Computed values

With PBEsol ΔSCF on r2SCAN+rVV10 geometries, we obtain for an F atom (bonded to 3 Ru of the surface) of reacted SF4 (split into F3S (on Ru) and F (on Ru)) on bare Ru(0001) (coverage 0.99 per nm²) (remark: not checked against measurements; other products may be lower) a ΔE_B(F 1s) + Φ(adsorbate-free surface), relative to the average over 4 F bonded to S in gaseous SF4 of -5.47 eV.

With r2SCAN ΔSCF on r2SCAN+rVV10 geometries, we obtain for an F atom (in C2F3; bonded to C; F-C 1.37 Å; one of 2 alike) of reacted hexafluorobutadiene (split into C2F3 (on N and Si), C2F2 (on N and Si) and F (on Si)) on β-Si3N4 (0001) surface without adsorbates (surface coverage 0.67 nm⁻²) (remark: not checked against measurements; the surface is metastable, as it has a lower form; other products may be lower; less sure, as electrons probably drifted into a level that the hole pulls down) a F 1s core-level shift vs. gas-phase C4F6 (F bonded to C, F–C bond length 1.31 Å) of -2.68 eV and a final-state (screening) part of the F 1s shift (relative to F bonded to C in gaseous C4F6, F-C 1.31 Å) of -1.61 eV.

Calculations on an F atom (bonded to Ti of the surface; one of 2 alike) of reacted F2 (split into 2 × F (on Ti)) on hydroxylated anatase TiO2(001), with 4.7 terminal OH per nm² (coverage 0.78 per nm²) with PBEsol ΔSCF on r2SCAN+rVV10 geometries (remark: not checked against measurements; the real surface's full reconstruction is left out; other products may be lower) yield a F 1s binding energy minus that of F bonded to F in gaseous F2 of -7.21 eV.

With PBEsol ΔSCF on r2SCAN+rVV10 geometries, we obtain for an F atom (in F2N; bonded to N; one of 2 alike) of reacted NF3 (split into F2N (on Pd) and F (on Pd)) on clean Pd(111) surface (surface coverage 0.95 nm⁻²) (remark: not checked against measurements; other products may be lower) a ΔBE(F 1s) vs. F bonded to N in NF3(g) (adsorbate-free surface work function Φ added) of -4.52 eV.